Simulation summary

compound	method	work of separation (WoS) [J/m²]	shortest film–substrate distance [Å]	dipole-induced potential shift at the interface [eV]
TiO2(100) [P4_2/mnm]/tetragonal MgF2(100), coincidence cell 2	r²SCAN+rVV10	2.04	2.03	-0.469